Compound; System; Theory; Shortest Mn-Mn distance in the cluster [Å]; Distance to the nearest surface Se atom [Å]; Bader net charge on the supported cluster (positive = electron-deficient) [e]; Cluster net spin magnetic moment from Hirshfeld analysis [μ_B]; Adhesion energy relative to the free cluster frozen in its supported geometry (positive = bound) [eV]
6-atom manganese cluster supported on monolayer PtSe2 in the 1T phase; lowest-energy 3D or upright configuration; r2SCAN+rVV10; 2.57; 2.47; 3.06; 0.7; 6.78